First-principles data

Task: estimate the r2SCAN+U result for GaV2O4 (I41md).
Answer: calculated minimum direct band gap 0.74 eV

Task: estimate the r2SCAN+rVV10 result for Mg₄InPSe₄ (Pmc2₁).
Answer: magnetic moment per atom 0.00 μB per atom

Q: What does r²SCAN give for NiIn₂Sb₃ (C2/c)?
A: The mean atomic volume is 24.9 Å^3/atom.

Q: What does r2SCAN+rVV10 give for spinel MgSc2Se4 (Fd-3m)?
A: The modulus of rigidity (G) is 23 GPa and the E-modulus is 61 GPa.

Q: What does r²SCAN give for MnN (manganese mononitride) (P6₃/mmc)?
A: The mass per unit volume is 6.20 g/cm3, the E_hull (compound itself excluded from the hull) is 126 meV per atom, the crystal binding energy relative to isolated atoms is 4.47 eV per atom and the density of states at the Fermi energy is 0.38 per eV per atom.

Q: What does r²SCAN give for a CuZnGaS₃(031) slab (C222)?
A: The surface energy γ is 0.58 J m-2.

Task: estimate the r2SCAN+rVV10 result for an AsTe₃(100) slab (Ia3̄d).
Answer: surface energy γ 0.30 J m-2

Q: What does HSE06+D3 give for HfSbSiSe₆ (C2/m)?
A: The calculated band gap is 0.79 eV.

Task: estimate the r²SCAN result for VCrGe₂ (Pbam).
Answer: mass per unit volume 7.03 g/cm3, E_hull (compound itself excluded from the hull) 97 meV per atom, crystal binding energy relative to isolated atoms 4.06 eV per atom and density of states at the Fermi energy 0.43 per eV per atom

Task: estimate the r2SCANh result for Lu2CuFeO5 (R3m).
Answer: maximum atomic magnetic moment μ_max 3.86 μ_B, saturation magnetisation μ_0M_s 0.00 T and energy change from FM to the most stable non-FM ordering -181 meV per magnetic atom

Task: estimate the r²SCAN result for Ti₂W₃B₆ (I4₁md).
Answer: mean atomic volume 9.8 Å^3/atom

Q: What does r2SCAN+rVV10 give for Cu₂Ge₂Te₃ (P3₁)?
A: The magnetic moment per atom is 0.00 μB per atom.